Computed values

CoIr3 (space group I4/mmm, tetragonal), ion: Ir, by: vacancy, directions: 1 by a learned potential (on structures that it relaxed and DFT didn't) => migration barrier for Ir by vacancies along the easiest path, by a learned potential 2.27 eV